Calculated properties

## tetragonal Ba2O(100) surface (space group No. 129), slab thickness = 12.6 Å
HSE results
electron work function: 2.04 eV

## barium hexafluoronickelate(IV), slab cut parallel to the (11-20) plane, approx. thickness 11 Å, Br instead of the outermost F
HSE12 results
remark: doubtful: this k-mesh is coarse for a metal
electron work function: 6.22 eV